{"compound": "cubic ZrC", "method": "LDA", "average DOS within approximately ±0.2 eV of the Fermi level [states/eV per atom]": 0.156, "mean carrier speed at the Fermi energy [10⁵ m/s]": 5.589}
{"compound": "NbW2S6", "space_group": "Cm", "method": "rVV10", "average DOS within approximately ±0.2 eV of the Fermi level [states/eV per atom]": 0.344}
{"compound": "TaNbWS6", "space_group": "Cm", "method": "r2SCAN+rVV10", "remark": "doubtful", "average DOS within approximately ±0.2 eV of the Fermi level [states/eV per atom]": 0.179}
{"compound": "rock-salt TaC", "space_group": "Fm3̄m, cubic", "system": "(001) face, 4.4 Å film", "method": "LDA", "average DOS within approximately ±0.2 eV of the Fermi level [states/eV per atom]": 0.361}
{"compound": "orthorhombic Pd₅PtGe₃", "space_group": "Amm2, orthorhombic", "method": "PBEsol", "average DOS within approximately ±0.2 eV of the Fermi level [states/eV per atom]": 0.238}
{"compound": "hexagonal ordered Hf₀.₅Zr₀.₅", "space_group": "P6̄m2, hexagonal", "method": "PBE", "average DOS within approximately ±0.2 eV of the Fermi level [states/eV per atom]": 0.911, "mean carrier speed at the Fermi energy [10⁵ m/s]": 3.301}
{"compound": "cubic ordered Ca₀.₂₅Sr₀.₇₅", "space_group": "Pm3̄m, cubic", "system": "(111) face, 10.2 Å film", "method": "PBE", "remark": "doubtful", "average DOS within approximately ±0.2 eV of the Fermi level [states/eV per atom]": 1.336}
{"compound": "monoclinic Mn₂Fe₂Co", "space_group": "C2/m, monoclinic", "system": "(110) face, 11.1 Å film", "method": "WC", "average DOS within approximately ±0.2 eV of the Fermi level [states/eV per atom]": 1.336, "near-E_F spin polarization [%]": 15.40, "maximum local spin moment [μ_B]": 2.748}